First-principles data

cubic HoTl [Pm-3m] was studied in r²SCAN, where its enthalpy of formation equals -0.43 eV per atom. orthorhombic Y<sub>4</sub>MgS<sub>2</sub> [Cmcm] was studied in GGA-PBEsol, where its calculated bandgap energy equals 0.00 eV. The (100) surface plane of monoclinic Nb<sub>2</sub>O<sub>2</sub>(Se<sub>2</sub>O<sub>5</sub>)(SeO<sub>3</sub>)<sub>2</sub> [Pc] was studied in r2SCAN+rVV10, where its surface energy γ equals 0.60 J/m2. Within r2SCAN+rVV10, the neutral lanthanum vacancy (VLa) in monoclinic La<sub>4</sub>N<sub>2</sub>Se<sub>3</sub> [C2/c] (lanthanum chemical potential at its upper limit) is found to have a defect formation enthalpy ΔH<sub>f</sub> of 8.15 eV. Within r2SCAN+rVV10, rhombohedral AgNb<sub>4</sub>S<sub>8</sub> [R3m] is found to have an atomic volume of 19.1 A^3/atom. The (0001) surface plane of corundum-type Mg<sub>4</sub>Ta<sub>2</sub>O<sub>9</sub> was studied in r²SCAN, where its semi-local DFT electron affinity (EA) equals 0.78 eV and its ionisation potential from a semi-local functional equals 5.69 eV. rhombohedral Sc<sub>8</sub>Ga<sub>7</sub>RhF<sub>48</sub> [R-3] (non-spin-polarized) was studied in r2SCAN+U, where its enthalpy of formation equals -3.53 eV per atom. orthorhombic HfTa<sub>3</sub>Ga<sub>2</sub> [Fmm2] was studied in r²SCAN, where its enthalpy of formation equals -0.36 eV per atom. Within r2SCAN+U, the oxygen self-interstitial (O<sub>i</sub>) in triclinic Fe<sub>17</sub>O<sub>18</sub> [P-1] is found to have a binding energy (BE) of one additional O atom of -0.27 eV, a relaxation volume of one O interstitial of 20.9 Å3, a net cell magnetic moment change ΔM for one added O atom of 2 μ_B and a magnitude of the volume change on inserting one O atom of 20.87 Å3. orthorhombic TiTa<sub>3</sub> [Cmmm] was studied in r²SCAN, where its rigidity modulus equals 45 GPa and its tensile modulus equals 125 GPa. Within r²SCAN, Ag2Al2Se3S [C2] is found to have an atomic volume of 23.6 A^3/atom. Interstitial Co in Ca2Pd9As3 [C2/c] was studied in r²SCAN, where its relaxation volume of one Co interstitial equals 14.2 Å3 and its net cell magnetic moment change ΔM for one added Co atom equals 1.92 μ_B. The (121) surface of Sr8BiAl11O24Se2 [P-4] was studied in r²SCAN, where its surface energy γ equals 1.07 J/m2. The (103) surface plane of orthorhombic Na<sub>2</sub>CuO<sub>2</sub> [Immm] was studied in r²SCAN, where its ionization energy equals 3.51 eV. Within r²SCAN, the (110) surface plane of cubic Ca<sub>3</sub>InO [Pm-3m] is found to have a surface energy γ of 0.89 J/m2. Within GW (G0W0 from r2SCAN), monoclinic ZrMoO<sub>5</sub> [C2/c] (start: r²SCAN) is found to have a calculated bandgap energy of 4.56 eV.